hexagonal WReSe4 (P-6m2), at 1 GPa by PBE+D3(BJ) -> ΔV/V0 -2.248 %